{"formula": "SrLaAu2", "sg": "Amm2, orthorhombic", "xc": "r2SCAN", "width of hyperbolic range [eV]": 0.00, "mean interband ε2 from 800 to 2500 nm": 36}
{"formula": "Ba2ErCu3O7", "sg": "Pmmm", "xc": "r2SCAN", "elastic constant (C44) [GPa]": 57.7, "elastic constant (C55) [GPa]": 47.3, "elastic constant (C66) [GPa]": 100}
{"formula": "Ca2Zn7Al", "sg": "P-4m2", "xc": "r2SCAN", "permittivity at 633 nm (ε1)": -13, "permittivity at 633 nm (ε2)": 15}
{"formula": "YRu3B2", "sg": "P6/mmm", "xc": "r2SCAN", "wavelength (dip in reflectance) [nm]": 520, "reflectance (dip in reflectance) [%]": 42}
{"formula": "CrNiIr", "sg": "Imm2, orthorhombic", "xc": "r2SCAN", "calculated band gap with spin-orbit coupling [eV]": 0.00}
{"formula": "RhZn2In", "sg": "I4/mmm, tetragonal", "xc": "r2SCAN", "plasma frequency [eV]": 5.36, "rms Fermi velocity [×10⁵ m/s]": 8.00, "resistivity times mean free path [×10⁻¹⁶ Ω m²]": 13.9, "lowest plasma frequency [eV]": 4.08, "highest plasma frequency [eV]": 5.89, "resistivity times mean free path along best axis [×10⁻¹⁶ Ω m²]": 11.6}
{"formula": "Rb4OBr2", "sg": "I4/mmm", "xc": "GW (G0W0@r²SCAN)", "calculated band gap [eV]": 2.56}
{"formula": "SrCa2AsCl3", "sg": "P4/mmm, tetragonal", "xc": "r²SCAN+rVV10", "energy of formation [eV/atom]": -2.35}
{"formula": "La2Pm3PuN6", "sg": "C2/m", "xc": "r2SCAN", "states at Fermi level with spin-orbit coupling [per eV per atom]": 0.30}
{"formula": "C7H13N3O5", "sg": "P21, monoclinic", "xc": "r²SCAN+rVV10", "electron mass (along b) [m_e]": 6.6, "electron mass (along a) [m_e]": 20}
{"formula": "Cs2Rb3KBr6", "sg": "C2/m", "xc": "r²SCAN+rVV10", "hole mass (along a) [m_e]": 3.2, "hole mass (along b) [m_e]": 4.6, "hole mass (normal to the ab plane) [m_e]": 5.2}
{"formula": "CsMnSbS3", "sg": "Cmcm, orthorhombic", "xc": "r²SCAN+rVV10 shifted to the HSE06 gap", "refractive index at long wavelengths": 3.13, "electronic permittivity": 9.78, "refractive index at 589 nm": 2.62, "birefringence at long wavelengths": 1.453, "birefringence at 589 nm": 1.317, "onset of direct absorption at 1 per μm [eV]": 0.99}
{"formula": "V4C2SbS", "sg": "P-6m2, hexagonal", "xc": "r2SCAN", "net moment [μB/atom]": 0.00}
{"formula": "Pb2ReF8", "sg": "P-1, triclinic", "xc": "HSE06", "calculated band gap [eV]": 3.97}
{"formula": "NbRu2Ir", "sg": "P4/mmm, tetragonal", "case": "99Ru Mössbauer effect", "xc": "r2SCAN", "isomer shift against Ru metal (Ru) [mm/s]": -0.03, "quadrupole coupling (Ru) [mm/s]": -0.08, "field gradient Vzz (Ru) [×10²¹ V/m²]": -1.09, "field gradient's asymmetry (Ru)": 0.80}
{"formula": "Zr2AgAl3", "sg": "R-3m, rhombohedral", "xc": "r2SCAN", "Curie temperature [K]": 216, "mean field temperature [K]": 419, "Curie Weiss temperature [K]": 419, "magnon bandwidth [meV]": 513}
{"formula": "Zr5TiAu2", "sg": "P-4m2, tetragonal", "xc": "r2SCAN", "mean Bader basin volume (Zr) [Å³]": 17.7, "mean Bader basin volume (Ti) [Å³]": 14.3, "mean Bader basin volume (Au) [Å³]": 29.5}
{"formula": "CaMnO2", "sg": "P4/mmm", "xc": "r²SCAN+U", "mean electron mass [m_e]": 0.34}
{"formula": "Ta2NbMo3", "sg": "P4/mmm, tetragonal", "xc": "r2SCAN", "interband ε2 (3 eV)": 21, "interband ε2 (5 eV)": 19}
{"formula": "Er2SiO4Se", "sg": "Pbcm, orthorhombic", "xc": "r2SCAN", "field gradient Vzz (Si) [×10²¹ V/m²]": 2.36, "field gradient's asymmetry (Si)": 0.14, "field gradient Vzz (Se) [×10²¹ V/m²]": 4.83, "field gradient's asymmetry (Se)": 0.95}
{"formula": "Sr2ZrGeO6", "sg": "Fm-3m, cubic", "xc": "r2SCAN", "electrons per atom (filled shells, Zr 4d)": 1.9, "band centre from the valence band top (filled shells, Zr 4d) [eV]": -3.23, "electrons per atom (filled shells, Ge 4s)": 0.6, "band centre from the valence band top (filled shells, Ge 4s) [eV]": -7.38, "electrons per atom (filled shells, Ge 4p)": 0.9, "band centre from the valence band top (filled shells, Ge 4p) [eV]": -4.54}
{"formula": "YRuIn2", "sg": "Cmcm, orthorhombic", "xc": "r2SCAN", "resistivity times mean free path along worst axis [×10⁻¹⁶ Ω m²]": 25.0}
{"formula": "Rb4PtSi2O7", "sg": "P-1, triclinic", "xc": "r²SCAN shifted to the HSE06 gap", "refractive index at 589 nm (at 16° from c)": 1.63, "refractive index at 589 nm (at 12° from a)": 1.64, "refractive index at 589 nm (at 49° from b)": 1.74}
{"formula": "ZnFe2Cl8", "sg": "C2/m", "xc": "r²SCAN+U+rVV10", "electrons per atom (filled shells, Zn 3d)": 10, "band centre from the valence band top (filled shells, Zn 3d) [eV]": -5.12, "electrons per atom (filled shells, Fe 3d)": 5.8, "band centre from the valence band top (filled shells, Fe 3d) [eV]": -5.23, "electrons per atom (filled shells, Cl 3p)": 5.5, "band centre from the valence band top (filled shells, Cl 3p) [eV]": -1.54}